DFT results

[rev-vdW-DF2] single Zr-for-Si substitution 0.6 Å under the mixed Co–Si termination of CoSi(100): height of Zr relative to the top atomic plane of the clean surface = -0.29 angstrom, Zr offset from the lattice site = 0.36 angstrom, distance between Zr and the closest Co atom = 2.38 angstrom, distance between Zr and the closest Si atom = 2.76 angstrom, Zr Bader charge = 1.34 e, maximum displacement of the host atoms = 0.23 angstrom